Computed values

Formula	Space group	measured	Method	Remark	Calculated band gap [eV]
LiAgF4	C2/c	-	HSE06	-	3.76
Li2Be2AsP	P4/nmm	-	HSE06	-	1.51
CrSeBr	I41md	-	HSE06	-	1.97
PrInO3	Pnma	-	HSE06	4f levels left out	4.21
Ga6Ge2SiS3	I-42d	-	HSE06	-	1.81
ordered BiBr1.5Cl1.5	P-3	-	an optimally tuned hybrid with spin-orbit coupling	-	3.84
NaB2AsO6	R-3	-	r²SCAN	-	4.61
KNbO3	R-3	-	DD-RSH-CAM with spin-orbit coupling	-	7.37
RaAl2F8	I-42m	-	HSE06	-	9.20
MgZn5O6	P3m1	-	HSE06	-	2.77
TlAsTe2	P2/c	TlAsTe2 (amorphous): optical gap = 0.62 eV (300 K)	HSE06	-	0.70
CuZnTeI	P3m1	-	HSE06	-	2.12
Ba2O(CN2)	R-3m	-	HSE06+D3	-	3.77
ordered K0.5Na0.5Cl	R-3m	-	HSE06	-	6.54
ferroelectric LiNbO3	R3c	optical gap = 3.9 eV (single crystal, 298 K, approximate, absorption edge near 320 nm, undoped, unreduced)	GW (G₀W₀@r2SCAN)	-	5.37
ZnGa2TiN4	P-42m	-	DD-r2SCANH with spin-orbit coupling	-	4.17